Calculated properties

ZnIn14Ga [Cmmm]
functional: DFT (r2SCAN)
interband ε2 (3 eV): 4.1
interband ε2 (5 eV): 0.86

Lu4Ir7Ge6 [Im-3m]
functional: DFT (r2SCAN)
reflectance (450 nm): 52 %
reflectance (550 nm): 48 %
reflectance (633 nm): 47 %
reflectance (650 nm): 46 %

Sc3RhIn3Sn2 [P-62m, No. 189]
functional: DFT (r2SCAN)
electrons per atom (filled shells, Sc 3d): 1.8
band centre from the Fermi level (filled shells, Sc 3d): -1.97 eV
electrons per atom (filled shells, Rh 4d): 8.4
band centre from the Fermi level (filled shells, Rh 4d): -2.83 eV
electrons per atom (filled shells, In 5s): 1.1
band centre from the Fermi level (filled shells, In 5s): -6.60 eV

Sr2Ag7Al3 [P2/m]
functional: DFT (r2SCAN)
elastic constant (C11): 104 GPa
elastic constant (C12): 50.9 GPa
elastic constant (C13): 44.1 GPa
elastic constant (C22): 139 GPa
elastic constant (C23): 50.7 GPa
elastic constant (C33): 115 GPa

La3Ni2RhPt6 [R-3m, No. 166]
functional: DFT (r2SCAN)
states at the Fermi level: 0.59 per eV per atom

Pu2H2TeSe [P-3m1, No. 164]
functional: DFT (r2SCAN)
net moment: 1.67 μB/atom

Ag2RuF6 [P42/mnm, No. 136], 99Ru Mössbauer spectrum
functional: DFT (r2SCAN)
isomer shift against Ru metal (Ru): -0.38 mm/s
quadrupole coupling (Ru): 1.60 mm/s
field gradient Vzz (Ru): 20.7 ×10²¹ V/m²
field gradient's asymmetry (Ru): 0.08

BaCa2MoN4 [Pmn21, No. 31]
functional: DFT (r2SCAN)
field gradient Vzz (Ba): 7.11 ×10²¹ V/m²
field gradient's asymmetry (Ba): 0.51
quadrupole coupling size (Ba): 40.6 MHz
highest NQR line (Ba): 21.2 MHz
field gradient Vzz (Ca): 1.90 ×10²¹ V/m²
field gradient's asymmetry (Ca): 0.61